Simulation summary

Crystal; Symmetry; System; Method; V/N [Å³/atom]
orthorhombic CuInSn2O6; Pmm2, orthorhombic; +2.4% uniaxial strain parallel to [001]; DFT-LDA; 13.9